iridium dioxide (No. 136), vacancy-mediated migration of Ga, substitutional on the Ir site, paired with V_Ir; r2SCAN; Bader charge on Ga at the saddle point 2.01 e; transition-state gallium magnetic moment 0 μ_B; transition-state relaxation volume 0.6 Å3; shortest Ga-O interatomic distance at the saddle point 1.90 Å
niobium nitride Nb$_4$N$_3$ (No. 139), Pt at the Nb position (Pt$_\text{Nb}$), most favorable crystallographically distinct site, rich conditions limited only by the pure elements or spontaneous vacancies, no other intermetallics or compounds included; PBEsol on r2SCAN geometries (remark: not checked against measurements); solution energy of Pt under Nb-rich conditions, relative to bulk Pt 3.28 eV; solution energy of Pt under N-rich conditions, relative to bulk Pt 1.24 eV
free-standing (111) slab of polar orthorhombic (Pca21) ZrO$_2$ with 6 cation layers, P along [001], 1×2 supercell, 2 each of OH⁻ on the (+) polar surface and H⁺ on the (−) polar surface, Zr-site doping with 2 Al plus 1 O vacancy per 92 Å² supercell, Al in cation layer 1 counted from the (+) surface; one-shot HSE06 on r2SCAN+rVV10 orbitals and geometries (remark: not checked against measurements; includes a lasting rearrangement of the host; sensitive to the arrangement of H; the k-mesh can miss a band edge); ionization potential of the positively poled surface 7.36 eV; IP (P⁻ surface) 7.03 eV; electron affinity of the positive polar surface 2.00 eV; depth of the conduction band minimum below the vacuum level of the negative polar face 1.68 eV; calculated bandgap (counting any surface states) 5.35 eV
bare m-HfO$_2$(001) surface, surface Hf atom (bonded to 5 O, and to N of the adsorbate; 0.8 Å below the adsorbate-free surface's top heavy atom) beside intact adsorbed N2H4, surface coverage 0.95 nm⁻²; PBEsol ΔSCF on r2SCAN+rVV10 geometries (remark: its lab check passed, but had no case like this; the surface is metastable, as it has a lower form; less sure for a transition metal in a compound); ΔE$_B$(Hf 4f7/2) relative to the substrate line 0.16 eV
a Ge vacancy near the interface of SiO2 on Si0.5Ge0.5(001) strained to Si, 6.4 Å into the Si0.5Ge0.5 from interface 1, at a site bonded to 2 Ge + 2 Si; TASK (remark: one site in one model; a nearby site is lower; a lower state of another sort isn't counted; the defect moves or rebonds away from this site; the same calculation in HSE06 missed its lab check); effective U for charge state -3 0.26 eV
baddeleyite (zirconium oxide), C at the O position (C$_\text{O}$), O site surrounded by 4 Zr atoms averaging 2.21 Å away, m$_{tot}$(q = -1) = 1 μB, m$_{tot}$(q = -2) = 0 μB; HISS (remark: one charge is never the lowest (negative U); such values missed their lab check); reorganization energy in charge state -1, from the optimized geometry of charge state -2 1.00 eV; Huang-Rhys parameter for charge state -1, from the relaxed geometry of charge state -2 21; energy of the effective phonon mode at charge -1, 1D configuration coordinate for the -1/-2 transition 40 meV; reorganization energy in charge state -2, from the optimized geometry of charge state -1 1.01 eV; Huang-Rhys parameter for charge state -2, from the relaxed geometry of charge state -1 21; energy of the effective phonon mode at charge -2, 1D configuration coordinate for the -1/-2 transition 42 meV
amorphous In-Ga-Zn oxide (In:Ga:Zn = 1:3:6), Ga atom (neighbours O at 1.86, 1.88, 1.93 and 2.17 Å; H at 1.63 Å; nearest metal Zn at 2.89 Å; 1.63 Å from the defect) at an O vacancy holding one H (charge -1; as H on metal; the missing O was bonded to 1 In, 1 Ga and 2 Zn; nearest metals Zn at 1.6 Å, Zn at 1.8 Å, Ga at 2.2 Å, In at 2.3 Å and Zn at 2.6 Å); LAK on r2SCAN geometries (remark: such values missed their lab check; a learned potential made the glass; it may ionize in a larger cell; metals trap two of the electrons, and in HSE06 such forms are almost never as stable as charge +1); gallium-71 quadrupolar coupling C_Q -12.0 MHz; electric-field-gradient (EFG) asymmetry η 0.63
amorphous In-Zn oxide (In:Zn = 1:2), O atom (bonded to 2 In and 2 Zn; 2.78 Å from the defect) at an O vacancy holding one H (charge -1; as H on metal; the missing O was bonded to 2 In and 2 Zn; nearest metals In at 1.9 Å, Zn at 2.1 Å, Zn at 2.1 Å, In at 2.2 Å and Zn at 3.5 Å); r2SCAN (remark: such values missed their lab check; a learned potential made the glass; it may ionize in a larger cell; metals trap two of the electrons, and in HSE06 such forms are almost never as stable as charge +1); ¹⁷O quadrupole coupling constant (C_Q) 4.03 MHz; electric-field-gradient (EFG) asymmetry η 0.58
Mo (Im-3m), randomly placed Pt atoms on Mo sites, 3.0 per 100 lattice sites, atoms at rest, averaged over directions; PBEsol + Kubo-Greenwood; residual (zero-temperature) resistivity 19.3 μΩ·cm; specific residual resistivity of the defects ρ$_0$/c 6.4 μΩ cm per % of sites
HfSiO4 (I41/amd), La on Hf's site next to La on Hf's site, charge 0, spin 1, about C1 symmetry, nucleus: La with 8 O at 2.27 to 2.52 Å, part of the defect, 6.05 Å from the atom with the most spin; HSE06 (remark: the defect's images may have set the spin's place; the isotropic part lacks core polarization); smallest-magnitude principal value of the ¹³⁹La hyperfine tensor 34.9 MHz; lanthanum-139 principal hyperfine constant A$_2$ (second largest in magnitude) -51.7 MHz; largest-magnitude principal value of the HFC tensor A(¹³⁹La) -55.2 MHz
gas-phase dissociation 1,2,4,5-C6H2F4 → C6H2F3 (SMILES Fc1[c]cc(F)c(F)c1) + F, parent molecule: 1,2,4,5-tetrafluorobenzene; CCSD(T)//ωB97X-D3(BJ) (remark: not checked against measurements); bond dissociation energy at 0 K 5.30 eV
3R-molybdenum(IV) sulfide (No. 160), Ca at the Mo position (Ca$_\text{Mo}$), growth conditions chosen to minimise the dopant's formation energy, chemical potentials of -4.95 eV (Ca) and -2.97 eV (Mo) referenced to the elements; r2SCAN+rVV10 with HSE06 band edges (remark: an unsure finite-size correction; not checked against measurements); formation energy E$_f$ of the defect with charge -3 for a Fermi level at the top of the valence band 7.43 eV; formation energy E$_f$ of the defect with charge -4 for a Fermi level at the top of the valence band 9.24 eV
the gas-phase dissociation Co(CO)2(NO)(PMe3) → Co(CO)2(NO) + PMe3; r2SCAN-D4//ωB97X-D3(BJ) (remark: not checked against measurements); bond dissociation energy at 0 K 2.21 eV
clean GaAs(110) surface, surface As atom (bonded to 3 Ga, and to Al of the adsorbate; 0.2 Å below the adsorbate-free surface's top heavy atom) beside intact adsorbed AlMe2Cl, surface coverage 0.74 nm⁻²; r2SCAN ΔSCF on r2SCAN+rVV10 geometries (remark: its lab check passed, but had no case like this; its calibration, in a metal, may not carry over); As 3d5/2 binding energy (referenced to the vacuum level of the adsorbate-free surface, calibrated to one measured line) 45.88 eV
a-GeSe$_2$, one Cl2 molecule, static structure, most stable location in one simulation box, center-to-nearest-atom distance in undisturbed glass: 2.97 Å, shortest contact: Cl···Se 2.90 Å; r2SCAN+rVV10 (remark: a learned potential made the glass; for the intact gas, which may also react with the glass); sum of the net Bader charges of the molecule's atoms -0.21 e; molecular bond length 2.068 Å; maximum atomic displacement of the glass 0.42 Å; energy cost of deforming the glass 0.21 eV
Y$_2$O$_3$ bulk (Ia-3), etch reaction 1/2 Y2O3(s) + 3 Htfac(g) → Y(tfac)3(g) + 1.5 H2O(g) (tfac = trifluoroacetylacetonate); HSE06-D3(BJ)//r2SCAN+rVV10 (remark: only r2SCAN+rVV10 has a lab check's verdict); overall reaction energy, normalised to the number of atoms removed -0.32 eV
amorphous In-Ga oxide (In:Ga = 1:2), O atom (neighbours Ga at 1.82 Å (which has 4 O), Ga at 1.96 Å (3 O), In at 2.10 Å (5 O); 2.35 Å from the defect) at an O vacancy (charge 0; the missing O was bonded to 1 In and 2 Ga; nearest metals Ga at 1.5 Å, In at 1.9 Å, Ga at 2.4 Å, In at 3.2 Å and Ga at 3.6 Å), 1 eV broadening, energy scale calibrated to ZnO's measured peak; r2SCAN with half a core hole (remark: not checked against measurements; a learned potential made the glass); σ$_{peak}$ (O K-edge absorption, 1st of 3 peaks) 0.91 Mb; absolute height of the 2nd of 3 peaks in the oxygen K-edge absorption spectrum 1.27 Mb; σ$_{abs}$ at the 3rd of 3 O K-edge peaks 0.45 Mb
AlH3(N(CH3)3) adsorbed on Ru(0001) precovered with 1.3 hfac per nm², 1.59 nm² cell, hfac: hexafluoroacetylacetonate; rev-vdW-DF2 (remark: this method missed its lab check on clean surfaces; it may split as it lands); adsorption energy, with more negative values meaning stronger binding -4.61 eV
reaction Al(CH3)3* → Al(CH3)2* + CH3* on Al-terminated γ-TiAl(110) precovered with 8.8 CH3 per nm², simulation cell of 1.37 nm² in the surface plane; rev-vdW-DF2 (remark: the layer has a lower arrangement that the search missed; the saddle has no imaginary mode on a rigid slab; the surface itself rearranges; the layer rearranges into a higher form than its reference, and a lower one may exist; the search may have missed a lower arrangement of the layer; may include a further rebuilding of the surface; the layer is metastable); d(Al–C) at the transition state for the bond being cleaved 2.90 Å; ZPVE correction to the forward barrier height 0.07 eV
magnesia, Ar interstitial (Ar$_\text{i}$), lowest-energy state along the hop path; r2SCAN (remark: a rival form or path lies close; not checked against measurements); relaxation volume ΔV$_{rel}$ of the 0 charge state 34.5 Å3
Y-doped m-HfO$_2$ (P21/c, 12.5% cation substitution, charge-compensating vacancies at 3.12% of O sites, dopants sequentially filling neighboring cation planes normal to the polar-phase b axis), Hf$_{28}$Y$_4$O$_{62}$ supercell, zero stress; r2SCAN+rVV10; smallest of the three pseudocubic lattice parameters 5.144 Å; intermediate pseudocubic lattice parameter 5.204 Å; longest pseudocubic lattice constant 5.277 Å
transition state of the gas-phase protolysis Ni(CH2CHCH2)Cp + CH3C(O)OH → Ni(CH2CHCH2)(CH3C(O)O) + CpH, singlet PES; ωB97X-D3(BJ); absolute frequency of the imaginary mode 1492 cm-1; net Hirshfeld charge on the first reactant moiety 0.07 e
Y-doped Cu(111)/bcc Ta(110) coincidence interface, one solute atom per 0.78 nm², with Ta strained 3.1% and -2.7% to fit a 14:10 surface-cell match at 10.2° rotation; r2SCAN (remark: not checked against measurements; an idealized interface, with no sites tried inside the Ta; the conductor would break within itself first); segregation energy E$_{seg}$^surf for the Ta free surface exposed by fracture, measured from a substitutional bulk Cu site (< 0 if bound) -1.24 eV
Zn$_{0.67}$Mg$_{0.33}$O, layered hexagonal, buckling suppressed by constraint, La dopant on 12.5% and compensating V$_{cation}$ on 6.25% of cation sites, zero stress, one Zn$_{23}$Mg$_{16}$La$_6$O$_{48}$ special quasirandom structure (SQS); r2SCAN+rVV10 (remark: the same calculation in HSE06 missed its lab check); calculated bandgap (counting any defect levels) 2.06 eV
diffusion of the substitutional Sn–V_Al complex along the [1-10]-axis Σ3 (111) symmetric tilt grain boundary of IrAl (CsCl type); PBEsol (remark: not checked against measurements); diffusion barrier along [1-10] 1.82 eV; diffusion barrier along [11-2] 1.82 eV; excess migration barrier over bulk for the easiest direction -0.64 eV; migration barrier in the easiest direction minus the bulk's, plus the segregation energy -1.01 eV
polar orthorhombic (Pca21) ZrO2 with La on 6.25% of the cation sites and compensating vacancies on 1.56% of the O sites, (001) film at 0% biaxial strain, one quasi-random Zr30La2O63 cell, uniform polarization reversal with the polar and spacer layers swapping roles; r2SCAN+rVV10 (remark: not checked against measurements); ferroelectric switching energy barrier 32.4 meV per formula unit; E$_{reversed}$ − E$_{initial}$ (dopants fixed in place) 25.4 meV per formula unit; P$_s$ = ΔP/2 along the c axis 38.1 μC/cm²
wurtzite AlN (P63mc), Hf on Al's site next to Zn on Al's site, charge +1, spin 1/2, about Cs symmetry; r2SCAN on HSE06 geometries; total spin population on the Al atoms 0.00 electrons; total spin population on the Hf atoms 0.00 electrons; total spin population on the N atoms 0.94 electrons; total spin population on the Zn atoms 0.06 electrons
amorphous InGaZnO$_4$ with a surface OH density of 6.9 nm⁻², band of the O-H stretch of weakly hydrogen-bonded OH bonded to Ga and W (one mode per cell) at the reacting site before the step O-WF5* + H2O → O-WF4(OH)* + HF (earlier: WF6 binds at O-H and loses F as HF), lateral cell size 1.2 nm²; rev-vdW-DF2 (remark: not checked against measurements; one small patch, and a learned potential made the glass); infrared intensity I$_⊥$ (per cell, field perpendicular to the surface plane) 45 km/mol
Ir(CH$_2$CHCHCH$_2$)* → Ir* + CH$_2$CHCHCH$_2$* on the Ir(100) surface; harmonic transition-state theory on rev-vdW-DF2 (remark: this method missed its lab check on barriers); log10 of the forward rate coefficient in s⁻¹ at 200 °C 3.2; log10 of the forward rate coefficient in s⁻¹ at 300 °C 4.9; log10 of the forward rate coefficient in s⁻¹ at 400 °C 6.1; log10 of the backward rate constant in site⁻¹ s⁻¹ at 300 °C and unit coverages 4.5
dissociation of adsorbed N$_2$H$_4$ into NH$_2$NH* and H* on Rh(211) bearing 1.7 hexafluoroacetylacetonate per nm², 1.78 nm² cell, hfac: hexafluoroacetylacetonate; r2SCAN+rVV10//rev-vdW-DF2 (remark: the same calculation in rev-vdW-DF2 missed its lab check on clean surfaces' barriers; the layer has a lower arrangement that the search missed; the barrier may be too high, as the path starts above the reactants' lowest state; the layer rearranges into a higher form than its reference, and a lower one may exist; the search may have missed a lower arrangement of the layer; any barrier to entering the layer is left out; the slab's lower magnetic state isn't used); apparent activation energy relative to the gas-phase reactant -1.21 eV
HfH(NH$_2$)F* dissociation to HfH(NH$_2$)* + F* on the HfN(100) surface exposing both Hf and N; rev-vdW-DF2 (remark: this method missed its lab check); barrier height from the adsorbed reactant to the transition state 1.08 eV
a-InGaZnO (In:Ga:Zn = 1:2:1), O atom (bonded to 1 In, 1 Ga and 2 Zn; 2.95 Å from the defect) at an O vacancy holding one H (charge -1; as H on metal; the missing O was bonded to 2 In and 1 Ga; nearest metals Zn at 1.6 Å, Ga at 1.7 Å, In at 2.3 Å, In at 2.5 Å and In at 3.7 Å); LAK on r2SCAN geometries (remark: such values missed their lab check; a learned potential made the glass; metals trap two of the electrons, and in HSE06 such forms are almost never as stable as charge +1); ¹⁷O quadrupole coupling constant (C_Q) 2.71 MHz